Simulation summary

At the PBEsol on r²SCAN+rVV10 geometries level, a free-standing (111) film of 5 cation layers cut from non-polar orthorhombic (Pbcn) HfO2 (indexed on a 4.9 × 5.7 × 5.2 Å cell, at -3% biaxial strain, bare) (remark: not checked against measurements; it may have no barrier to the lower form; only metastable) shows a surface energy γ (mean of both faces, relative to the equally strained crystal) of 1.25 J m-2, an energy relative to the unstrained bulk monoclinic (P21/c) phase of 547.9 meV per cation and an absolute difference in E_vac between the top and bottom surfaces of 0.67 eV.
At the HISS level, the nitrogen-vacancy–fluorine complex near the interface of Si3N4-capped polar GaN (1.4 Å into the GaN from interface 1, the Ga face, (0001), of GaN against Si3N4) (remark: one site in one model; the same calculation in HSE06 missed its lab check) shows a defect transition level (+2/0) above EV of GaN of 3.10 eV.
At the r2SCAN level, zirconium-site magnesium complexed with zirconium-site scandium (Mg_Zr–Sc_Zr) in baddeleyite (zirconium oxide) (charge -1, atom: O with 1 O at 1.49 Å, 1 Mg at 2.05 Å and 1 Zr at 2.23 Å, 2.0 Å from the defect) shows a QTAIM atomic charge of O in the ground state of -0.74 e and a change in O Bader charge relative to the perfect crystal of 0.56 e.
According to harmonic transition-state theory on RPBE//rev-vdW-DF2, the reaction Ru(C6H6)(chd)* → Ru(cyclo[CCHCHCHCHCH])(chd)* + H* on Ru(10-15) precovered with 11.8 H per nm² (1.69 nm² cell, chd: 1,3-cyclohexadiene) (remark: may be too fast, as any rise to the separated fragments isn't counted) has a log10 of the reactive uptake coefficient at 300 °C, excluding site blocking by the layer of -17.5.
According to RPBE ΔSCF on r²SCAN+rVV10 geometries, an N atom (bonded to 2 C and Hf; one of 2 alike) of intact adsorbed HfCp(NMe2)3 on NiAl(110) (clean surface) (coverage 1.08 per nm²) (remark: not checked against measurements; the hole is probably overscreened in this small cell; a charge-transfer final state, so the main line may lie higher) has a core-level N 1s binding-energy shift (relative to N bonded to 2 C and Hf in gaseous HfCp(NMe2)3, a mean over 3 such atoms, after adding the adsorbate-free surface's work function) of 0.85 eV.
At the PBE0-D3(BJ)/SMD//B3LYP-D4 level, aqueous-phase scission of the silicon–oxygen bond in Si(OH)2F-OSi(OH)3 (a molecular model for SiO2) by H3PO4 (6 further explicit waters, etchant at 1 mol/L, associative path) (remark: this method missed its lab check) shows a Δ‡G at 25 °C (greatest increase from the reactants or any preceding local minimum) of 59.6 kJ mol⁻¹ and a log10 of the pseudo-first-order Eyring rate constant per bond in s⁻¹ at 25 °C and 1 mol/L etchant of 2.4.
According to PBE0-D3(BJ)//ωB97X-D3(BJ), the encounter complex in the gas-phase protolytic reaction of WO(CH3O)3Cl with CH3OH yielding WO(CH3O)4 and HCl (singlet) (remark: not checked against measurements) has a ΔH_298 with respect to the isolated reactants of -55.5 kJ mol⁻¹.
At the LAK with a full core hole on r²SCAN geometries level, an O atom (neighbours Ga at 1.90 Å (which has 4 O), Ga at 1.98 Å (5 O), In at 2.20 Å (5 O), In at 2.23 Å (5 O); 2.24 Å from the defect) at an O vacancy (charge +2; the missing O was bonded to 3 In; nearest metals In at 1.9 Å, In at 2.3 Å, In at 2.3 Å, Ga at 3.0 Å and Ga at 3.5 Å) in amorphous InGaZnO4 generated with a cooling rate of 3 K/ps (1 eV broadening, energy scale calibrated to ZnO's measured peak) (remark: not checked against measurements; a learned potential made the glass) shows an O K-edge σ_abs at peak 1 of 2 of 1.14 Mb and a σ_peak (O K-edge, 2nd of 2 peaks) of 0.88 Mb.
According to PBEsol, the H interstitial at the Al-terminated θ-CuAl2(001)–N-terminated WC-type TaN(0001) coincidence interphase boundary (one solute atom per 1.08 nm², matched at 3:15 surface cells, rotated by 15°, TaN strained by 0.1% and -3.7%) (remark: the same calculation in r2SCAN missed its lab check; an idealized interface, with no sites tried inside the TaN; the fracture surfaces are metastable; the conductor would break within itself first) has a Rice-Wang change in work of separation per solute atom, solute on the CuAl2 fracture surface (negative if embrittling) of -0.09 eV.
According to r2SCAN, substitutional tellurium complexed with substitutional tellurium (Te_Si–Te_Si) in Si (silicon) (in its lowest form at each charge) has a (2+/+) CTL above the VBM of 0.47 eV, a pressure coefficient of the energy separation from the VBM up to the (+2/+1) level of -11 meV/GPa and a pressure coefficient of EC − ε(+2/+1) of -7 meV/GPa.
According to r²SCAN-D4//ωB97X-D3(BJ), the gas-phase dissociative ionization e⁻ + ScH(NEtMe)2 → Sc(NEtMe)2 + H⁺ + 2 e⁻ (remark: not checked against measurements) has a reaction threshold energy from thermochemistry at 0 K of 16.67 eV.
According to HSE06, N on O's site next to Sc on Hf's site in HfZrO4 [Pc] (an ordered alloy, in its lowest form at each charge) (remark: the supercell may bias an open shell's anisotropy; not checked against measurements) has a change in formation energy per unit tensile biaxial strain in the (001) plane for charge state +1 with the Fermi level at the valence band maximum of -31 meV/% and a strain sensitivity of the charged-state formation energy at the VBM, q = +1, uniaxial tensile stress along [100], signed per unit tensile strain of 22 meV/%.